Calculated properties

r2SCAN gives monoclinic KLaCr2O8 [P2_1/c] a valence-band separation E_v1 − E_v2 of 0.00 eV. r2SCAN gives hexagonal Cs2TcH9 [P-62m] a valence-band separation E_v1 − E_v2 of 0.00 eV. r2SCAN+rVV10 predicts that monoclinic Al3AsTe3 [Cm] has a valence-band separation E_v1 − E_v2 of 0.82 eV. r2SCAN gives K2CeSi3O9 [P63/m] a valence-band separation E_v1 − E_v2 of 0.00 eV. r2SCAN+rVV10 predicts that (ClO2)GeF5 [C2221] has a valence-band separation E_v1 − E_v2 of 0.00 eV. r2SCAN predicts that tetragonal B2AsP [I-42d] has a valence-band separation E_v1 − E_v2 of 0.00 eV. r2SCAN+rVV10 predicts that triclinic C15H13N3O2S [P-1] has a valence-band separation E_v1 − E_v2 of 0.21 eV. r2SCAN+rVV10 gives triclinic C24H26N2O2Si2 [P-1] a valence-band separation E_v1 − E_v2 of 0.59 eV. r2SCAN+rVV10 predicts that C16H17IO3 [P-1] has a valence-band separation E_v1 − E_v2 of 0.01 eV. r2SCAN+rVV10 gives α-PtI4 a valence-band separation E_v1 − E_v2 of 0.00 eV. r2SCAN+rVV10 gives monoclinic Rb3Sm2YTe6 [C2/m] a valence-band separation E_v1 − E_v2 of 0.00 eV. r2SCAN predicts that orthorhombic CaGeF4 [Amm2] has a valence-band separation E_v1 − E_v2 of 2.59 eV. r2SCAN gives LiSiBS4 [I-4] a valence-band separation E_v1 − E_v2 of 0.41 eV. r2SCAN+rVV10 gives monoclinic C4H6N8O8 [P2_1] a valence-band separation E_v1 − E_v2 of 0.01 eV. r2SCAN+rVV10 gives RbSrBiCl6 [P-31c] a valence-band separation E_v1 − E_v2 of 0.00 eV. r2SCAN+rVV10 predicts that monoclinic C8H24N7Ta [C2/m] has a valence-band separation E_v1 − E_v2 of 0.00 eV. r2SCAN gives triclinic BaSrLaBiO6 [P-1] a valence-band separation E_v1 − E_v2 of 0.01 eV. r2SCAN+rVV10 predicts that PtHI [Ama2] has a valence-band separation E_v1 − E_v2 of 0.27 eV. r2SCAN gives monoclinic CdP2O6 [C2/c] a valence-band separation E_v1 − E_v2 of 0.10 eV. r2SCAN predicts that cubic TaMnRhGa [F-43m] has a valence-band separation E_v1 − E_v2 of 0.00 eV. r2SCAN gives tetragonal Li2BrCl [P-4m2] a valence-band separation E_v1 − E_v2 of 0.00 eV. r2SCAN+rVV10 gives triclinic C11H10MoNO4Pt [P-1] a valence-band separation E_v1 − E_v2 of 0.00 eV. r2SCAN predicts that RhPTe [Pbca] has a valence-band separation E_v1 − E_v2 of 0.10 eV. r2SCAN predicts that monoclinic Ac2CuP2O [C2/m] has a valence-band separation E_v1 − E_v2 of 0.40 eV. r2SCAN+rVV10 gives BaICl [Pnma] a valence-band separation E_v1 − E_v2 of 0.10 eV. r2SCAN gives monoclinic La2O2(SeO3) [Pc] a valence-band separation E_v1 − E_v2 of 0.00 eV. r2SCAN gives orthorhombic LiRhZrO4 [Imma] a valence-band separation E_v1 − E_v2 of 0.05 eV. r2SCAN+rVV10 predicts that CuMgInTe3 [Cm] has a valence-band separation E_v1 − E_v2 of 0.04 eV. r2SCAN+rVV10 predicts that RbK2InBr4 [P2/m] has a valence-band separation E_v1 − E_v2 of 1.31 eV. r2SCAN+rVV10 predicts that rock-salt SrTe has a valence-band separation E_v1 − E_v2 of 0.00 eV. r2SCAN+rVV10 predicts that Si2PoSe3 [Cm] has a valence-band separation E_v1 − E_v2 of 0.68 eV. r2SCAN gives YZr5Si5O20(PO4) [C222] a valence-band separation E_v1 − E_v2 of 0.08 eV.